Computed values

The reaction Mo(CO)5* + H2 → Mo(CO)5(H2) (which leaves the surface) on amorphous Ta2O5 with 4.7 OH per nm², carrying the product of Mo(CO)6 → Mo(CO)5* + CO (1.27 nm² cell, gas at 10 Pa) was studied in transition-state theory on HSE06-D3(BJ)//r²SCAN+rVV10 (remark: not checked against measurements; one patch of a glass that a learned potential made; the slab has a lower form), where its Arrhenius activation energy of the reaction from the adsorbed state (250 °C) equals 0.76 eV, its log10 of the rate constant of the reaction from the adsorbed state in s⁻¹ (250 °C) equals 5.4, its log10 of the reverse rate constant in s⁻¹ (250 °C) equals 9.9, its Arrhenius activation energy of desorption of the gaseous product (250 °C) equals 0.79 eV, its log10 of the rate constant of desorption of the gaseous product in s⁻¹ (250 °C) equals 10.5 and its log10 of the reaction probability per collision (250 °C) equals -6.8.

Within transition-state theory on HSE06-D3(BJ)//r²SCAN+rVV10, the reaction NH2* + OctPO3H2 → C8H18O3P* + NH3 (OctPO3H2 = octylphosphonic acid) on amorphous Si<sub>3</sub>N<sub>4</sub> with surface densities of 4.3 NH<sub>2</sub> and 4.3 NH per nm² (2.33 nm² supercell, gas pressure 10 Pa) (remark: r2SCAN+rVV10 missed its lab check on sticking probabilities; its edge-sharing tetrahedra may be unusually reactive; one patch of a glass that a learned potential made; the slab has a lower form; with estimated vibrations) is found to have a Arrhenius activation energy of the reaction from the adsorbed state (250 °C) of 0.82 eV, a log10 of the rate constant of the reaction from the adsorbed state in s⁻¹ (250 °C) of 5.9 and a log10 of the reaction probability per collision (250 °C) of 0.0.

Within transition-state theory on rev-vdW-DF2//r²SCAN+rVV10, the reaction Ru(tmm)(CO)3 → Ru(tmm)(CO)2* + CO* (Ru(tmm)(CO)3 = tricarbonyl(trimethylenemethane)ruthenium) at a full inhibitor layer of 1-hexyne (bound by BuCCH → C6H9* + ½ H2; 6.1 per nm²) on Cu (111), bare (1.48 nm² supercell, gas pressure 10 Pa) (remark: not checked against measurements; a surface atom is drawn up, over an unknown barrier; from a constrained structure, not a true saddle; its electronic state is in doubt; with estimated vibrations) is found to have a Arrhenius activation energy of the reaction from the adsorbed state (250 °C) of 3.30 eV, a log10 of the rate constant of the reaction from the adsorbed state in s⁻¹ (250 °C) of -18.7 and a log10 of the reaction probability per collision (250 °C) of -35.1.

Within transition-state theory on optB88-vdW//r²SCAN+rVV10, the reaction HfCl4 → HfCl3* + Cl* at a full inhibitor layer of trimethoxy(phenyl)silane (bound by SiPh(OMe)3 → SiC9H13O3* + ½ H2; 1.3 per nm²), less one molecule per cell, on W (110), bare (1.48 nm² supercell, gas pressure 10 Pa) (remark: not checked against measurements; with estimated vibrations) is found to have a Arrhenius activation energy of the reaction from the adsorbed state (250 °C) of 0.11 eV, a log10 of the rate constant of the reaction from the adsorbed state in s⁻¹ (250 °C) of 12.0, a log10 of the reverse rate constant in s⁻¹ (250 °C) of 12.0 and a log10 of the forward rate per site in s⁻¹, ignoring the reverse reaction (250 °C) of 4.1.

Within transition-state theory on ωB97M-V//r²SCAN+rVV10, the reaction O-H* + HfCp2Me2 → O-Hf(C5H5)2Me* + CH4 (HfCp2Me2 = bis(cyclopentadienyl)dimethylhafnium) on non-crystalline HfO<sub>2</sub> with 6.7 surface OH groups per square nanometer (1.19 nm² supercell, gas pressure 10 Pa) (remark: r2SCAN+rVV10 missed its lab check on sticking probabilities; one patch of a glass that a learned potential made) is found to have a Arrhenius activation energy of the reaction from the adsorbed state (250 °C) of 0.91 eV, a log10 of the rate constant of the reaction from the adsorbed state in s⁻¹ (250 °C) of 2.5, a log10 of the reverse rate constant in s⁻¹ (250 °C) of -11.9 and a log10 of the reaction probability per collision (250 °C) of -3.7.

Within transition-state theory on optB88-vdW//r²SCAN+rVV10, the reaction Ru(CO)3(dmbd·H)* + H2 → RuH(CO)3* + dmbd·H2 on methylated amorphous SiO2 (a model of SiOCH), with 2.8 Si-CH3 and 1.4 OH per nm², carrying the product of O-H* + Ru(dmbd)(CO)3 → O-Ru(CO)3(dmbd·H)* (1.45 nm² supercell, gas pressure 10 Pa) (remark: not checked against measurements; a higher saddle may lie on the way; one patch of a glass that a learned potential made; the slab may have a lower form) is found to have a Arrhenius activation energy of the reaction from the adsorbed state (250 °C) of 1.06 eV, a log10 of the rate constant of the reaction from the adsorbed state in s⁻¹ (250 °C) of 1.3, a log10 of the reverse rate constant in s⁻¹ (250 °C) of 4.5 and a log10 of the reaction probability per collision (250 °C) of -11.2.

Within transition-state theory on rev-vdW-DF2//r²SCAN+rVV10, the reaction Mo(C6H6)2 → C12H11Mo* + H* (by C-H scission) on bare Ru(0001) (1.01 nm² cell, gas at 10 Pa) (remark: this method missed its lab check on sticking probabilities; crowded by its periodic images; the adsorbed molecule has a nearly broken bond) is found to have a Arrhenius activation energy of the reaction from the adsorbed state (250 °C) of 1.00 eV and a log10 of the rate constant of the reaction from the adsorbed state in s⁻¹ (250 °C) of 4.4.

Within transition-state theory on ωB97M-V//r²SCAN+rVV10, the reaction C2H2N3* + H2 → triazole + H* at a full inhibitor layer of 1,2,4-triazole (bound by triazole + OH* → C2H2N3* + H2O; 2.7 per nm²) on amorphous Al2O3 with 7.2 OH per nm² (1.11 nm² cell, gas at 10 Pa) (remark: r2SCAN+rVV10 missed its lab check on layers' densities and losses; one patch of a glass that a learned potential made; the slab has a lower form) is found to have a Arrhenius activation energy of the reaction from the adsorbed state (250 °C) of 2.84 eV, a log10 of the rate constant of the reaction from the adsorbed state in s⁻¹ (250 °C) of -15.5, a log10 of the reverse rate constant in s⁻¹ (250 °C) of 6.2, a Arrhenius activation energy of desorption of the gaseous product (250 °C) of 0.81 eV, a log10 of the rate constant of desorption of the gaseous product in s⁻¹ (250 °C) of 10.4 and a log10 of the reaction probability per collision (250 °C) of -29.7.

Within transition-state theory on optB88-vdW//r²SCAN+rVV10, the reaction AsH3 → AsH2* + H* on clean Si(100)-p(2×2) with buckled dimers (1.18 nm² supercell, gas pressure 10 Pa) (remark: r2SCAN+rVV10 missed its lab check on sticking probabilities; a lower path may exist) is found to have a Arrhenius activation energy of the reaction from the adsorbed state (250 °C) of 0.19 eV, a log10 of the rate constant of the reaction from the adsorbed state in s⁻¹ (250 °C) of 10.6, a log10 of the reverse rate constant in s⁻¹ (250 °C) of -1.0 and a log10 of the reaction probability per collision (250 °C) of 0.0.

The reaction O-H* + Mo(NtBu)2(NMe2)2 → O-Mo(NtBu)2(NMe2)* + HNMe2 (Mo(NtBu)2(NMe2)2 = bis(tert-butylimido)bis(dimethylamido)molybdenum) on Cu<sub>2</sub>O(100) with 5.6 bridging OH/nm² (model of native copper oxide) (1.43 nm² supercell, gas pressure 10 Pa) was studied in transition-state theory on rev-vdW-DF2//r²SCAN+rVV10 (remark: this method missed its lab check on sticking probabilities), where its Arrhenius activation energy of the reaction from the adsorbed state (250 °C) equals 0.33 eV, its log10 of the rate constant of the reaction from the adsorbed state in s⁻¹ (250 °C) equals 7.7, its log10 of the reverse rate constant in s⁻¹ (250 °C) equals 5.1 and its log10 of the reaction probability per collision (250 °C) equals -4.2.

Within transition-state theory on r²SCAN+rVV10, the reaction Mo(CO)6 → Mo(CO)5* + CO on w-CoO(0001) with a bridging OH density of 5.7 × 10¹⁴ cm⁻² (Co native oxide model) (1.40 nm² supercell, gas pressure 10 Pa) (remark: this method missed its lab check on sticking probabilities) is found to have a Arrhenius activation energy of the reaction from the adsorbed state (250 °C) of 0.83 eV, a log10 of the prefactor of the reaction from the adsorbed state in s⁻¹ (250 °C) of 11.8, a log10 of the rate constant of the reaction from the adsorbed state in s⁻¹ (250 °C) of 3.9, a log10 of the reverse rate constant in s⁻¹ (250 °C) of 9.4 and a log10 of the reaction probability per collision (250 °C) of -7.8.

The reaction O-H* + Ru(tmm)(CO)3 → O-Ru(CO)3(tmm·H)* (Ru(tmm)(CO)3 = tricarbonyl(trimethylenemethane)ruthenium) at a full inhibitor layer of (dimethylamino)trimethylsilane (bound by SiMe3(NMe2) + H* → SiC3H9* + C2H7N; 3.4 per nm²), less one molecule per cell, on non-crystalline TiO<sub>2</sub> with 4.1 surface OH groups per square nanometer (1.46 nm² supercell, gas pressure 10 Pa) was studied in transition-state theory on ωB97M-V//r²SCAN+rVV10 (remark: not checked against measurements; one patch of a glass that a learned potential made; with estimated vibrations), where its Arrhenius activation energy of the reaction from the adsorbed state (250 °C) equals 0.83 eV, its log10 of the rate constant of the reaction from the adsorbed state in s⁻¹ (250 °C) equals 3.3, its log10 of the reverse rate constant in s⁻¹ (250 °C) equals 1.0 and its log10 of the forward rate per site in s⁻¹, ignoring the reverse reaction (250 °C) equals -4.8.

Within transition-state theory on r²SCAN+rVV10, the reaction Si(nBu)(OH)3 → C4H11O3Si* + H* (by O-H scission, with the H going to the surface's N; Si(nBu)(OH)3 = butyltrihydroxysilane) on clean TiN(100) (1.16 nm² supercell, gas pressure 10 Pa) (remark: this method missed its lab check on sticking probabilities) is found to have a Arrhenius activation energy of the reaction from the adsorbed state (250 °C) of 0.48 eV, a log10 of the prefactor of the reaction from the adsorbed state in s⁻¹ (250 °C) of 14.3, a log10 of the rate constant of the reaction from the adsorbed state in s⁻¹ (250 °C) of 9.6, a log10 of the reverse rate constant in s⁻¹ (250 °C) of 8.5 and a log10 of the forward rate per site in s⁻¹, ignoring the reverse reaction (250 °C) of 4.3.

Within transition-state theory on rev-vdW-DF2//r²SCAN+rVV10, the reaction Hf(NMe2)4 → C8H23HfN4* + H* (by C-H scission, on the surface's metal atoms; Hf(NMe2)4 = tetrakis(dimethylamido)hafnium) on (2×1) oxygen-covered Mo(110) surface (½ ML in threefold sites) (1.12 nm² supercell, gas pressure 10 Pa) (remark: this method missed its lab check on sticking probabilities; a lower path may exist; crowded by its periodic images; other bonds change too; the adsorbed molecule has a nearly broken bond; with estimated vibrations) is found to have a Arrhenius activation energy of the reaction from the adsorbed state (250 °C) of 0.75 eV and a log10 of the rate constant of the reaction from the adsorbed state in s⁻¹ (250 °C) of 5.4.

Within transition-state theory on r²SCAN+rVV10, the reaction Hacac → acac* + H* (by O-H scission; Hacac = acetylacetone (enol)) on bare Pt(111) (1.07 nm² cell, gas at 10 Pa) (remark: this method missed its lab check on sticking probabilities; its electronic state is in doubt) is found to have a Arrhenius activation energy of the reaction from the adsorbed state (250 °C) of 0.64 eV, a log10 of the prefactor of the reaction from the adsorbed state in s⁻¹ (250 °C) of 14.8, a log10 of the rate constant of the reaction from the adsorbed state in s⁻¹ (250 °C) of 8.6, a log10 of the reverse rate constant in s⁻¹ (250 °C) of 10.9 and a log10 of the reaction probability per collision (250 °C) of 0.0.

Within transition-state theory on r²SCAN+rVV10, the reaction H2 → H* + H* on bare NiAl(110) (0.92 nm² cell, gas at 10 Pa) (remark: this method missed its lab check on barriers) is found to have a Arrhenius activation energy of the reaction from the adsorbed state (250 °C) of 0.02 eV, a log10 of the prefactor of the reaction from the adsorbed state in s⁻¹ (250 °C) of 12.9, a log10 of the rate constant of the reaction from the adsorbed state in s⁻¹ (250 °C) of 12.8, a log10 of the reverse rate constant in s⁻¹ (250 °C) of 5.6 and a log10 of the reaction probability per collision (250 °C) of -1.6.